Simulation summary

hexagonal bismuth trifluoride [P6_3/mmc] was studied in PBE+D3(BJ), where its ΔE (vs. Pnma phase) equals 45.01 meV per atom.
hexagonal tin monosulfide [P6_3mc] was studied in DFT-PBE (remark: doubtful: it includes the strain energy of another functional's geometry), where its ΔE (vs. Pnma phase) equals 132.2 meV per atom.